Simulation summary

Compound  Symmetry  Case  Functional  ΔE_form at ε_vol = -1.5% (hydrostatic), q = +1, EF at VBM [meV]  ΔE_form at ε_vol = +1.5% (hydrostatic), q = +1, EF at VBM [meV]  E_f(ε) − E_f(0) for charge state q = +1 with EF at the VBM, biaxial strain ε = -2% in the (001) plane, most favorable orientation [meV]  E_f(ε) − E_f(0) for charge state q = +1 with EF at the VBM, biaxial strain ε = +2% in the (001) plane, most favorable orientation [meV]  Strain-induced shift in formation energy for the lowest-energy defect orientation, uniaxial stress along [110], -1% strain, q = +1, EF = E_VBM [meV]  Strain-induced shift in formation energy for the lowest-energy defect orientation, uniaxial stress along [110], +1% strain, q = +1, EF = E_VBM [meV]
diamond cubic Si  Fd3̄m  carbon interstitial, ground-state structure at each charge state q  HSE06  88  -86  -84  -149  -20  -36